DFT results

calcium sulfide (CaS) (F$\bar{4}$3m, cubic) was studied in r2SCAN, where its ΔE$_{f}$ equals -2.15 eV per atom. Measurements on CaS (cubic, Fm-3m) find a formation enthalpy of -482 kJ/mol.
Within r2SCAN+rVV10, InCs$_{2}$Cl$_{5}$ (Pnma, orthorhombic) is found to have a ΔE$_{f}$ of -2.00 eV per atom.
chernovite-(Y) (yttrium arsenate) was studied in HSE06, where its ΔE$_{f}$ equals -2.50 eV per atom.
Within r2SCAN, AlCu$_{4}$Y (Cmmm, orthorhombic) is found to have a ΔE$_{f}$ of -0.33 eV per atom.
Within r2SCAN, SnZnCu$_{2}$SeS$_{3}$ (Cm, monoclinic) is found to have a ΔE$_{f}$ of -0.55 eV per atom.
Within r2SCAN, Mo$_{2}$TmLiO$_{8}$ (P2/c, monoclinic) (no spin) is found to have a ΔE$_{f}$ of -2.62 eV per atom.
Within r2SCAN+rVV10, Sc$_{4}$GeTe$_{4}$ (C2/m, monoclinic) is found to have a ΔE$_{f}$ of -1.34 eV per atom.
NdCu4Ag (F-43m) was studied in r2SCAN, where its ΔE$_{f}$ equals -0.18 eV per atom.